DFT results

* RuMn2Sc3Ge3 [Amm2, #38]: r²SCAN resistivity times mean free path along worst axis 124 ×10⁻¹⁶ Ω m²
* Sr2MgZn4Ge3 [P-4m2]: r²SCAN resistivity times mean free path along worst axis 129 ×10⁻¹⁶ Ω m²